Within DFT-HSE06, SrRuFeGe2(100) [I-4m2] (film thickness 4.1 Å) is found to have a DOS within ~0.2 eV of EF of 0.310 states/eV per atom, a spin polarization P close to the Fermi level of 29.86 % and a highest spin magnetic moment among all atomic sites of 3.063 Bohr magnetons.

An Al-for-Ga substitution (Al_Ga) (site 1 of 3) in In3Ga3As2Sb4 [Pmm2] (1/6 substitution) was studied in DFT-PBEsol, where its theoretical HOMO-LUMO gap equals 0.000 eV.

SnS [P2_1/m] was studied in M06-SX, where its energy at which optical absorption first reaches 10 per micrometre equals 1.801 eV, its reflectivity at 589 nm equals 48.57 %, its n at 589 nm equals 5.166, its extinction coefficient at 589 nm equals 1.470, its n at 193 nm equals 1.322 and its extinction coefficient at 193 nm equals 2.236. Measurements on SnS (orthorhombic) find a refractive index of 3.6 (single crystal, infrared, extrapolated to zero wavelength, excluding lattice and free-carrier parts, infrared reflection).

A Ca-for-Mg substitution (Ca_Mg) (4-fold site) in Mg5ZnGa2 [P6_3/mmc] (1/30 substitution) was studied in DFT-PBEsol, where its DOS within ~0.4 eV of EF equals 0.295 states/eV per atom.